First-principles data

Within LAK on r2SCAN geometries, a Zn atom (bonded to 4 O; 2.66 Å from the defect) at an O vacancy holding one H (charge +1; as H on metal; the missing O was bonded to 3 In and 1 Zn; nearest metals In at 2.1 Å, In at 2.1 Å, In at 2.5 Å, Zn at 2.7 Å and Ga at 3.1 Å) in a-InGaZnO4 cooled at a rate of 3 × 10¹² K/s (remark: such values missed their lab check; a learned potential made the glass) is found to have a ⁶⁷Zn quadrupole coupling C_Q (eQV_zz/h) of 22.1 MHz.